DFT results

When the point defect Cu_Fe (next to 9 Ni and 3 Pd) in monoclinic Fe3CoPd2Ni6 (Pm) (1/6 substitution) is calculated with DFT-LDA, the density of states within about 0.4 eV of the Fermi level is 0.919 states/eV per atom, the spin polarisation near the Fermi level is -50.84 %, the net spin moment of the cell is 25.77 μB and the largest spin moment on one atom is 2.908 μB.
When monoclinic Ca3Pt8In (Cm) is calculated with r2SCAN+SOC, the density of states within about 0.4 eV of the Fermi level is 0.450 states/eV per atom.
We ran optB88-vdW on orthorhombic ScHfZrAl3 (Imm2) and found that its density of states within about 0.4 eV of the Fermi level is 0.769 states/eV per atom.
We ran r²SCAN on the neutral point defect Zn_Hf in hexagonal HfAuZn4 (P6/mmm) (36-atom simulation cell) and found that its density of states within about 0.4 eV of the Fermi level is 0.308 states/eV per atom.
When the neutral point defect O_i in tetragonal Fe8Al (I4/mmm) (27-atom simulation cell) is calculated with DFT-LDA, the density of states within about 0.4 eV of the Fermi level is 0.972 states/eV per atom, the spin polarisation near the Fermi level is 3.71 %, the net spin moment of the cell is 52.17 μB and the largest spin moment on one atom is 2.374 μB.
We ran HSE on Re substituting for Ge in FeGe2 (I4/mcm) (1 in 16) and found that its density of states within about 0.4 eV of the Fermi level is 0.282 states/eV per atom, its spin polarisation near the Fermi level is 11.31 %, its net spin moment of the cell is 17.32 μB and its largest spin moment on one atom is 2.562 μB.
When K2HfTaO6 (Fm-3m) is calculated with HSE, the density of states within about 0.4 eV of the Fermi level is 0.398 states/eV per atom.
We ran r²SCAN on a neutral Zr vacancy in Zr2Pd9Cu (P4/mmm) (24-atom cell) and found that its density of states within about 0.4 eV of the Fermi level is 0.827 states/eV per atom.
When a neutral Ti vacancy (site 2 of 3) in MgTi5 (P-6m2) (24-atom cell) is calculated with vdW-DF3-opt2, the density of states within about 0.4 eV of the Fermi level is 1.279 states/eV per atom.
We ran GGA-PBEsol on a neutral V-on-Ti antisite in Zr2Ti2VC5 (R-3m) (40-atom cell) and found that its density of states within about 0.4 eV of the Fermi level is 0.290 states/eV per atom.
We ran HSE on the neutral point defect V_Cu in hexagonal ZrCuSn (P63mc) (36-atom simulation cell) and found that its density of states within about 0.4 eV of the Fermi level is 0.300 states/eV per atom.
When tetragonal CaCo2BP (I4mm) is calculated with HSE, the density of states within about 0.4 eV of the Fermi level is 0.218 states/eV per atom.
We ran r²SCAN on the point defect Au_In in orthorhombic Mg5Zn2In (Fmmm) (1/4 substitution) and found that its density of states within about 0.4 eV of the Fermi level is 0.335 states/eV per atom.
We ran HSE on the point defect As_Te (4-fold site) in trigonal Cr4VTe8 (P-3m1) (1/16 substitution) and found that its density of states within about 0.4 eV of the Fermi level is 0.271 states/eV per atom, its spin polarisation near the Fermi level is 45.67 %, its net spin moment of the cell is 26.39 μB and its largest spin moment on one atom is 3.392 μB.
When the neutral point defect Rh_i in monoclinic Mg2RhAl4Ge2 (C2/m) (36-atom simulation cell) is calculated with r²SCAN, the density of states within about 0.4 eV of the Fermi level is 0.180 states/eV per atom.
We ran optB88-vdW on the point defect Bi_Pt in fluorite-type platinum dialuminide (1/16 substitution) and found that its density of states within about 0.4 eV of the Fermi level is 0.359 states/eV per atom.
We ran r2SCAN+SOC on the point defect Zn_Pd in tetragonal La4PdAg3 (P4/mmm) (1/4 substitution) and found that its density of states within about 0.4 eV of the Fermi level is 0.885 states/eV per atom.
In experiments on NpCo2 (Fd-3m), the ordered moment is 0.5 μB (cubic Laves phase (MgCu2 type), for Np, neutron diffraction or Mössbauer). When cubic NpCo2 (Fd-3m) is calculated with BEEF-vdW, the density of states within about 0.4 eV of the Fermi level is 2.361 states/eV per atom and the largest spin moment on one atom is 0.002 μB.
When trigonal Hf6IrSb2 (P31m) is calculated with optB88-vdW, the density of states within about 0.4 eV of the Fermi level is 0.661 states/eV per atom.
When the point defect Br_Te in trigonal TaMo3Se7Te (P3m1) (1/4 substitution) is calculated with HSE06+D3(BJ) (remark: doubtful: the cells may differ in a second way, such as a distortion that only some of them made, so their differences needn't come from the stated change), the density of states within about 0.4 eV of the Fermi level is 0.145 states/eV per atom.
We ran GGA-PBEsol on TaMoCo3Al7 (P1) and found that its density of states within about 0.4 eV of the Fermi level is 0.720 states/eV per atom.
When cubic tantalum (Im-3m) is calculated with HSE, the density of states within about 0.4 eV of the Fermi level is 1.083 states/eV per atom.
We ran OFR2 on the neutral point defect V_Ru (next to 6 Hf and 2 Zr) in orthorhombic Hf3ZrRu4 (Pmmm) (32-atom simulation cell) and found that its density of states within about 0.4 eV of the Fermi level is 0.307 states/eV per atom.
We ran GGA-PBEsol on the point defect Cd_Pd (site 1 of 6) in trigonal Co4Pd3 (P3m1) (Cd doping level: 5.56%) and found that its density of states within about 0.4 eV of the Fermi level is 1.028 states/eV per atom, its spin polarisation near the Fermi level is -65.30 %, its net spin moment of the cell is 47.38 μB and its largest spin moment on one atom is 1.967 μB.
When the point defect As_Te in hexagonal Nb2Se3Te (P-6m2) (1/6 substitution) is calculated with r²SCAN, the density of states within about 0.4 eV of the Fermi level is 0.747 states/eV per atom.
We ran DFT-LDA on the point defect Cu_Ni in hexagonal VNiP (P-62m) (1/9 substitution) (remark: doubtful: the average over energy may be far from the value at the Fermi level itself, and can even change the other way) and found that its density of states within about 0.4 eV of the Fermi level is 0.931 states/eV per atom.
When the point defect In_Ge (next to 1 Ge and 4 Rh) in orthorhombic Y2IrRh3Ge4 (C222) (1/12 substitution) is calculated with TM, the density of states within about 0.4 eV of the Fermi level is 0.446 states/eV per atom.
When tetragonal RbMnP (P4/nmm) is calculated with HSE, the density of states within about 0.4 eV of the Fermi level is 0.424 states/eV per atom and the spin polarisation near the Fermi level is 21.39 %.
We ran HSE12s on Ni substituting for Co in Ta2CoSi2 (C2/m) (1 in 6) and found that its density of states within about 0.4 eV of the Fermi level is 0.305 states/eV per atom.
We ran r2SCAN+rVV10 on ScZrCoGe2 (C2/m) and found that its density of states within about 0.4 eV of the Fermi level is 0.556 states/eV per atom.
When the neutral point defect V_O in cubic YCu7O12 (Im-3) (40-atom simulation cell) is calculated with r²SCAN, the density of states within about 0.4 eV of the Fermi level is 0.400 states/eV per atom.
We ran HSE on the point defect O_P (4-fold site) in tetragonal LaCu4P3 (P4/mmm) (1/12 substitution) (remark: doubtful: it relaxed to a cell whose proportions differ from the given one's by over 8%) and found that its density of states within about 0.4 eV of the Fermi level is 0.179 states/eV per atom.